First-principles data

Calculations on CuHgGaTe3 (Cm) with DFT (PBEsol) yield a lowest optical phonon at the zone centre (negative if imaginary) of 30.03 cm⁻¹, a mean lattice thermal conductivity at 300 K of 2.953 W/(m K) and a mean lattice thermal conductivity at 300 K with a single isotope of each element of 2.974 W/(m K).